DFT results

## NbV2Mo (space group Pmma)
DFT-r2SCAN results
absorption of a small sphere in water (400 to 700 nm): 11 μm²/μm³
absorption of a small sphere in water (700 to 1350 nm): 3.6 μm²/μm³

## Zr3IrZn2 (space group P-3m1)
DFT-r2SCAN results
absorption of a small sphere in water (400 to 700 nm): 17 μm²/μm³
absorption of a small sphere in water (700 to 1350 nm): 4.6 μm²/μm³